Calculated properties

According to DFT (PBEsol), In2Rb3I5 [C2/m, monoclinic] has an average volume per atom of 44.8 A^3/atom.
According to DFT (r2SCAN), VTaAsP [Imm2, orthorhombic] has an average volume per atom of 15.3 A^3/atom.
At the r2SCAN+rVV10 level, PtZrHfSe6 [P3m1, trigonal] (+0.5% (0001) biaxial strain) shows an average volume per atom of 24.3 A^3/atom.
According to rev-vdW-DF2, Mo6GaSi [Pm-3] has an average volume per atom of 14.8 A^3/atom.